Calculated properties

amorphous SiO2 with 4.1 Si-CH3 per nm², recoil ejection of Si(CH3)2 from the surface, kick along the outward normal to the group Si(CH3)2 as a whole, which has 2 Si-O bonds to the surface and whose Si lies 2.64 Å below the highest atom, 1.45 nm² cell at 0 K, one trajectory after a recoil of 15.83 eV by r²SCAN molecular dynamics (remark: a learned potential made the glass) -> largest displacement in the slab (as the SiO(CH3)2 comes clear) 3.48 Å